Computed values

## W2N in I41/amd, free-standing 0.48 nm diameter [001] nanowire, 12 atoms per repeat, as W8N4
RPBE on rescaled r²SCAN geometries results
remark: functionals differ widely on its moments
calculated band gap: 0.08 eV

## cubic ScN in Fm3̄m, (001)[110] shear loading, all other σij = 0
HSE06 on r²SCAN geometries results
remark: past the first instability in r2SCAN; on a coarse k-mesh that may miss the band edges
band gap at the r2SCAN maximum stress: 0.00 eV

## cubic GaSb in F4̄3m, constant hydrostatic P = −2 GPa, (111)[112̄] shear, other σij relaxed, stress and strain referenced to the state under P alone
r2SCAN results
remark: on a coarse k-mesh that may miss the band edges
band gap at the r2SCAN maximum stress: 0.00 eV

## hexagonal GaN in P6₃mc, (101̄0) cleavage through a layer of substitutional B on Ga sites, B4 structure, planar density of boron atoms 1.51/nm², equivalent to 1 in 4 primitive cells of the plane, zero net cell charge, atomic layers 1.84 Å apart at the cleavage plane, each half ending in Ga and N
r2SCAN results
remark: on a k-mesh that may miss the band edges
calculated band gap of the widely separated, unrelaxed cleaved halves: 0.76 eV

## hexagonal ZnO in P6₃mc, WZ structure, constant hydrostatic P = 4 GPa, tension ∥ [21̄1̄0], other σij relaxed, σ and ε referenced to the hydrostatic state at P
r2SCAN results
remark: on a k-mesh that may miss the band edges
calculated E_gap (tensile strain = 12.5%): 1.26 eV
calculated E_gap (tensile strain = 15%): 1.33 eV
calculated E_gap (tensile strain = 15.4%): 1.34 eV
calculated E_gap (tensile strain = 15.8%): 1.36 eV
calculated E_gap (tensile strain = 17.5%): 1.44 eV

## orthorhombic PdSi in Pnma, isolated [001] wire in vacuum, 0.43 nm in diameter,, wire stoichiometry Pd₃Si₃, 6 atoms in the 1D unit cell
PBEsol on rescaled r²SCAN geometries results
remark: partly reconstructed from the ideal cut
calculated band gap: 0.61 eV
measured: undoped PdSi (B31, Pnma): band gap = 0 eV (a metal, no gap)

## hexagonal AlN in P6₃mc, cleavage along a (101̄0) plane decorated with Ni interstitials, wurtzite phase, Ni areal density 1.62 nm⁻² (1 per 4 in-plane primitive cells), neutral supercell, cleavage plane between atomic layers separated by 1.79 Å, mixed Al/N termination on each side, Ni in the uncleaved crystal
r2SCAN results
remark: on a k-mesh that may miss the band edges
calculated bandgap with any defect states taken into account: 2.54 eV

## trigonal HfS₂ in P3̄m1, cleavage along the (101̄0) plane, 1T polytype, cleaved between atomic planes 1.05 Å apart, S-terminated on both sides
r²SCAN+rVV10 results
remark: on a k-mesh that may miss the band edges
calculated band-gap energy at an unrelaxed cleavage opening of 1.05 Å: 1.35 eV
calculated band-gap energy at an unrelaxed cleavage opening of 1.4 Å: 1.35 eV
calculated band-gap energy at an unrelaxed cleavage opening of 1.9 Å: 1.33 eV
calculated band-gap energy at an unrelaxed cleavage opening of 2.6 Å: 1.34 eV
calculated band-gap energy at an unrelaxed cleavage opening of 3.6 Å: 1.36 eV

## cubic NaCl in Fm3̄m, (001)[110] shear loading, all other σij = 0
r2SCAN results
remark: on a coarse k-mesh that may miss the band edges
band gap at the r2SCAN maximum stress: 5.20 eV

## cubic SrO in Fm3̄m, cleavage along the (110) plane, cleavage across an interplanar gap of 1.82 Å, exposing Sr and O atoms on each side
r2SCAN results
remark: on a k-mesh that may miss the band edges
calculated band-gap energy at an unrelaxed cleavage opening of 0.15 Å: 3.76 eV
calculated band-gap energy at an unrelaxed cleavage opening of 0.3 Å: 3.69 eV
calculated band-gap energy at an unrelaxed cleavage opening of 0.45 Å: 3.59 eV
calculated band-gap energy at an unrelaxed cleavage opening of 0.6 Å: 3.48 eV
calculated band-gap energy at an unrelaxed cleavage opening of 0.68 Å: 3.42 eV
calculated band-gap energy at an unrelaxed cleavage opening of 0.8 Å: 3.35 eV

## hexagonal SiC in P6₃mc, 6H polytype, pure shear stress on the (101̄0) plane in the [1̄21̄0] direction
HSE06 on r²SCAN geometries results
remark: on a coarse k-mesh that may miss the band edges
band gap at the r2SCAN maximum stress: 0.00 eV

## C in Fd-3m, cleavage through a sheet of interstitial H in the (111) plane, 9.12 H per nm² or 1 per 2 primitive cells of the plane, neutral cell, cut between atomic planes 1.54 Å apart
r2SCAN results
remark: the guests' form in the crystal is probably only metastable; on a k-mesh that may miss the band edges
calculated band-gap energy at an unrelaxed cleavage opening of 0.25 Å: 0.54 eV
calculated band-gap energy at an unrelaxed cleavage opening of 0.4 Å: 0.76 eV
calculated band-gap energy at an unrelaxed cleavage opening of 0.45 Å: 0.84 eV
calculated band-gap energy at an unrelaxed cleavage opening of 0.65 Å: 0.95 eV
calculated band-gap energy at an unrelaxed cleavage opening of 0.9 Å: 0.98 eV
calculated band-gap energy at an unrelaxed cleavage opening of 1.4 Å: 1.15 eV